formula  symmetry  system  method  remark  surface energy [J/m^2]  expt.
rhombohedral Cu3 Rb1 Se2(11-23) surface  R-3m  -  r2SCAN+rVV10  -  0.15  -
tetragonal Au2 Ta1(2 1 1) surface  I4/mmm  -  r2SCAN+rVV10  -  1.73  -
α-gallium fluoride(11-26) surface  -  -  DFT (r2SCAN)  -  0.89  -
Au4WO5  I4  (211) surface  r2SCAN+U  may be polar  0.56  -
Li2Ti3Pd2AuIn3  I-4m2  (110) surface  DFT (r2SCAN)  -  1.64  -
hexagonal As1 Mo2 Si1(11-23) surface  P-6m2  -  DFT (r2SCAN)  -  2.16  -
tetragonal In3 N4 Sn1 Y4(0 0 1) surface  P4/nmm  -  DFT (r2SCAN)  -  0.20  -
trigonal Al1 As1 O6 Sn1(2-1-12) surface  P312  -  DFT (r2SCAN)  -  1.70  -
TiMoRu2  Fm-3m  (221) surface  DFT-PBEsol  -  2.37  -
rhombohedral V3C2H(01-15) surface  R-3m  another cut  DFT-PBEsol  -  1.63  -
Mg4Zr15O34  P-1  (10-2) surface  DFT (r2SCAN)  -  1.24  -
orthorhombic Br1 Cd1 O2 Sb1(0 1 0) surface  Cmcm  -  DFT (r2SCAN)  -  0.25  -
Mo3Sb2Te3  C2/m  (20-1) surface  r2SCAN+rVV10  -  0.19  -
cubic Ba2 Mg1 O6 Ta1(1 0 0) surface  Fm-3m  -  r2SCAN+rVV10  -  1.22  -
monoclinic O4 Sc1 Y1(0 1 0) surface  Cm  -  DFT (r2SCAN)  -  1.37  -
cubic Al1 Sc2 Tc1(1 1 0) surface  Fm-3m  -  r2SCAN+rVV10  -  1.90  -
orthorhombic Ag1 Ga3(1 0 2) surface  Pmm2  -  r2SCAN+rVV10  -  0.76  -
monoclinic Bi1 Cs2 Li1 O3(1 0 -1) surface  P2_1/m  -  DFT (r2SCAN)  -  0.15  -
Nb2Ni  Fmmm  (117) surface, no spin  DFT (r2SCAN)  -  2.62  -
rhombohedral Dy2 Mg1 O6 Ti1(0001) surface  R3m  -  DFT (r2SCAN)  -  0.69  -
tetragonal Ga2 Ge1 Se1(1 0 1) surface  I-42d  -  r2SCAN+rVV10  may be polar  0.91  -
orthorhombic As2 Ga1 Ge1 In1(1 5 2) surface  Imm2  -  r2SCAN+rVV10  -  0.81  -
orthorhombic titanium dioxide(0 1 0) surface  Pbcn  -  DFT (r2SCAN)  -  1.09  TiO2 (rutile, P42/mnm): mean surface energy = 2.2 J/m² (anhydrous surface)
hexagonal ordered Ba0.5Ca0.5Hg2(11-24) surface  P6/mmm  -  DFT (r2SCAN)  -  0.58  -
orthorhombic Ge1 Ir1 Rh1 Te1 Zr2(0 1 1) surface  Pmm2  -  DFT (r2SCAN)  may be polar  1.61  -
In7Ge2P7  R3m  (11-20) surface  r2SCAN+rVV10  -  0.80  -
orthorhombic magnesium nitride(0 0 1) surface  Pbcn  -  DFT (r2SCAN)  -  1.61  -
cubic palladium dioxide(2 1 1) surface  Pa-3  -  r2SCAN+rVV10  -  1.73  -
trigonal Ca2 La1 N2 Na4(0001) surface  P-3m1  -  r2SCAN+rVV10  -  0.28  -
rhombohedral Mg1 Te2 Tl2(0001) surface  R-3m  -  r2SCAN+rVV10  -  0.20  -
rhombohedral C1 Hf3 N1(01-15) surface  R-3  -  DFT (r2SCAN)  -  2.37  -
tetragonal Ru4 Si3 Ti1(1 1 0) surface  I4_1/amd  -  DFT (r2SCAN)  -  2.07  -